{"formula": "Mg2AgInSe4(0 1 0) slab", "sg": "#8", "case": "thickness t = 4.3 Å", "xc": "HSE", "conduction band minimum below the vacuum level [eV]": 3.53}
{"formula": "Pb2SnSSe2(1 0 0) slab", "sg": "#44", "case": "thickness t = 4.2 Å", "xc": "GGA-PBEsol", "conduction band minimum below the vacuum level [eV]": 3.36}
{"formula": "rubidium silver bismuth chloride(1 0 0) slab", "sg": "#87", "case": "thickness t = 3.7 Å", "xc": "r²SCAN", "conduction band minimum below the vacuum level [eV]": 5.39}
{"formula": "CdHgTe2", "case": "(001) film, about 12 Å thick (on the ordered crystal's own axes), with S for the outermost Te", "xc": "TASK", "conduction band minimum below the vacuum level [eV]": 3.80}
{"formula": "KIrS2", "case": "(11-20) film, about 11 Å thick (on the ordered crystal's own axes), with Cs for the outermost K", "xc": "HSE", "conduction band minimum below the vacuum level [eV]": 1.83}
{"formula": "copper aluminum ditelluride", "sg": "#6", "case": "nanosheet, 1-layer-thick film", "xc": "r2SCAN+D3(BJ)", "conduction band minimum below the vacuum level [eV]": 3.22}
{"formula": "Ti2Pt2GaSb(1 1 0) slab", "sg": "#122", "case": "thickness t = 10.7 Å", "xc": "HSE", "conduction band minimum below the vacuum level [eV]": 4.06}
{"formula": "K3BiO4(1 1 0) slab", "sg": "#2", "case": "thickness t = 7.6 Å", "xc": "r²SCAN", "conduction band minimum below the vacuum level [eV]": 2.74}
{"formula": "CaSn2S5", "sg": "#59", "case": "nanosheet, layer count 2", "xc": "optB88-vdW", "conduction band minimum below the vacuum level [eV]": 5.30}
{"formula": "Lu4Hf3O12(0 1 0) slab", "sg": "#2", "case": "thickness t = 12.1 Å", "xc": "HSE", "conduction band minimum below the vacuum level [eV]": 1.90}
{"formula": "AlAsSiS", "sg": "#156", "case": "nanosheet, 1-layer-thick film", "xc": "HSEsol", "remark": "doubtful", "conduction band minimum below the vacuum level [eV]": 3.88}
{"formula": "MgBe2Te3", "sg": "Cc", "case": "(010) surface, 18.9 Å film", "xc": "r2SCAN+D3(BJ)", "conduction band minimum below the vacuum level [eV]": 3.09}
{"formula": "silicon ditelluride", "sg": "#14", "case": "nanosheet, layer count 2", "xc": "r2SCAN+D3(BJ)", "conduction band minimum below the vacuum level [eV]": 3.90}
{"formula": "SnGe2Te3", "sg": "P3m1", "case": "sheet, 1 layer", "xc": "TASK", "remark": "doubtful", "conduction band minimum below the vacuum level [eV]": 3.13}
{"formula": "SnGeO3", "sg": "#148", "case": "nanosheet, layer count 2", "xc": "DFT-LDA", "conduction band minimum below the vacuum level [eV]": 2.87}
{"formula": "In4AlPAs4(1 0 0) slab", "sg": "#119", "case": "thickness t = 8.4 Å", "xc": "r²SCAN", "conduction band minimum below the vacuum level [eV]": 3.87}
{"formula": "La2CoPtO6", "sg": "P21/c", "case": "(010) surface, 11.6 Å film", "xc": "GGA-PBEsol", "conduction band minimum below the vacuum level [eV]": 4.75}
{"formula": "SrZnO2", "sg": "R-3m", "case": "(11-20) surface, 5.7 Å film", "xc": "vdW-DF-cx", "conduction band minimum below the vacuum level [eV]": 1.73}
{"formula": "CdHg2Se2Te", "sg": "Cmc21", "case": "(100) surface, 19.8 Å film", "xc": "HSE", "conduction band minimum below the vacuum level [eV]": 4.65}
{"formula": "In2Al2NP3(11-20) slab", "sg": "#156", "case": "thickness t = 9.6 Å", "xc": "DFT-LDA", "conduction band minimum below the vacuum level [eV]": 4.71}
{"formula": "α-lithium azide(0 1 0) slab", "case": "thickness t = 8.2 Å", "xc": "r²SCAN", "conduction band minimum below the vacuum level [eV]": 1.78}
{"formula": "BaZn2Bi2(10-11) slab", "sg": "#164", "case": "thickness t = 7.2 Å", "xc": "r²SCAN", "conduction band minimum below the vacuum level [eV]": 3.39}
{"formula": "SiBiTe3", "case": "nanosheet", "xc": "DFT-LDA", "conduction band minimum below the vacuum level [eV]": 4.28}
{"formula": "CsCo3O6", "sg": "C2/m", "case": "(010) surface, 8.4 Å film", "xc": "r2SCAN+rVV10", "conduction band minimum below the vacuum level [eV]": 5.29}
{"formula": "LaAuAsH(11-20) slab", "sg": "#156", "case": "thickness t = 8.7 Å", "xc": "r²SCAN", "conduction band minimum below the vacuum level [eV]": 3.49}
{"formula": "AlSCl", "case": "nanosheet", "xc": "HSE", "remark": "doubtful", "conduction band minimum below the vacuum level [eV]": 4.03}
{"formula": "TiGeTe6", "sg": "#12", "case": "nanosheet, layer count 2", "xc": "r2SCAN+rVV10", "conduction band minimum below the vacuum level [eV]": 4.42}
{"formula": "YCuS2(0 0 1) slab", "sg": "#19", "case": "thickness t = 12.4 Å", "xc": "HISS", "conduction band minimum below the vacuum level [eV]": 4.04}
{"formula": "Cs2CaCdI6(10-10) slab", "sg": "#164", "case": "thickness t = 21.4 Å", "xc": "DFT-LDA", "conduction band minimum below the vacuum level [eV]": 3.38}
{"formula": "SrIn2SnO6(11-20) slab", "sg": "#148", "case": "thickness t = 11.1 Å", "xc": "DFT-LDA", "conduction band minimum below the vacuum level [eV]": 5.02}
{"formula": "Sr2SnS3(0 0 1) slab", "sg": "#15", "case": "thickness t = 4.0 Å", "xc": "optB88-vdW", "conduction band minimum below the vacuum level [eV]": 3.02}
{"formula": "thallium arsenic selenide(11-20) slab", "sg": "#160", "case": "thickness t = 4.9 Å", "xc": "r²SCAN", "conduction band minimum below the vacuum level [eV]": 2.57}